Calculated properties

Task: estimate the DFT-r2SCAN result for AcCuMgSe3 [P21/m].
Answer: field gradient Vzz (Cu) 1.42 ×10²¹ V/m², field gradient's asymmetry (Cu) 0.51, quadrupole coupling size (Cu) 7.58 MHz, highest NQR line (Cu) 3.95 MHz, field gradient Vzz (Mg) -0.67 ×10²¹ V/m² and field gradient's asymmetry (Mg) 0.34

Task: estimate the DFT-r2SCAN result for CaCu5 [R32].
Answer: permittivity at 633 nm (ε1) -6.0 and permittivity at 633 nm (ε2) 9.8

Q: What does DFT-r2SCAN give for LaCdNpO6 [P-31c]?
A: The volume is 15.6 Å³/atom.

Task: estimate the r2SCAN + spin-orbit coupling result for K2LiCdBr5 [Cmc21].
Answer: valence spin splitting 0.00 meV, valence spin splitting coefficient α 0.05 eV Å and conduction spin splitting 0.00 meV

Q: What does DFT-r2SCAN give for Pd8Pt [I4/mmm]?
A: The shear modulus is 58.9 GPa, the Young's modulus is 160 GPa, the Poisson ratio is 0.36, the density is 12.9 g/cm³, the hydrostatic bulk modulus is 193 GPa and the universal anisotropy index is 0.74.

Q: What does r2SCAN+rVV10 give for BaSrCuGe [R3m]?
A: The plasma frequency is 2.65 eV, the rms Fermi velocity is 3.76 ×10⁵ m/s, the resistivity times mean free path is 27.9 ×10⁻¹⁶ Ω m², the lowest plasma frequency is 1.44 eV, the highest plasma frequency is 3.09 eV and the resistivity times mean free path along best axis is 21.3 ×10⁻¹⁶ Ω m².

Q: What does DFT-r2SCAN give for Mg12ZnIn3 [P4/mmm]?
A: The colour CIELAB (L*) is 93, the colour CIELAB (a*) is 3, the colour CIELAB (b*) is -1 and the colour CIELAB (C*) is 3.

Task: estimate the r2SCAN+rVV10 result for TaBSe [R-3m].
Answer: resistivity times mean free path along worst axis 597 ×10⁻¹⁶ Ω m²

Task: estimate the DFT-r2SCAN result for BiTaO4 [Pnc2].
Answer: electrons per atom (filled shells, Bi 6s) 1.8, band centre from the valence band top (filled shells, Bi 6s) -7.69 eV, electrons per atom (filled shells, Bi 6p) 1.2, band centre from the valence band top (filled shells, Bi 6p) -3.96 eV, electrons per atom (filled shells, Ta 5d) 2.3 and band centre from the valence band top (filled shells, Ta 5d) -3.81 eV

Q: What does DFT-r2SCAN give for Fe4Ni3 [P6/mmm] (remark: metallic, and in good metals electrons carry most of the heat)?
A: The bulk over shear modulus is 1.77, the longitudinal sound speed is 6.33 km/s, the transverse sound speed is 3.60 km/s, the mean sound speed is 4.00 km/s, the Debye temperature is 526 K and the minimum lattice thermal conductivity is 1.5 W/(m K).

Q: What does DFT-HSE06 give for NaBaCeCl6 [P-31c]?
A: The computed least direct gap is 4.84 eV.

Task: estimate the r2SCAN shifted to the HSE06 gap result for UP2O8I [C2/m].
Answer: computed onset above band gap 0.16 eV, onset of direct absorption at 10 per μm 2.62 eV, direct absorption at 589 nm 0.17 per μm and efficiency of an ideal solar cell 0.5 μm thick by direct absorption 16.3 %

Task: estimate the DFT-r2SCAN result for VCo2Pt8 [C2/m].
Answer: volume 14.5 Å³/atom

Q: What does r2SCAN+rVV10 give for PbBi6Te10 [R-3m]?
A: The distance to the next valence band is 0.01 eV.

Task: estimate the r2SCAN+rVV10 result for BaIn2P2 [P63/mmc].
Answer: electron mass (in the ab plane) 0.34 m_e and electron mass (along c) 0.75 m_e

Task: estimate the r2SCAN+rVV10 result for YAtBr2 [C2/m].
Answer: field gradient Vzz (Y) -1.42 ×10²¹ V/m², field gradient's asymmetry (Y) 0.27, field gradient Vzz (At) -35.6 ×10²¹ V/m², field gradient's asymmetry (At) 0.19, field gradient Vzz (Br) -9.57 ×10²¹ V/m² and field gradient's asymmetry (Br) 0.26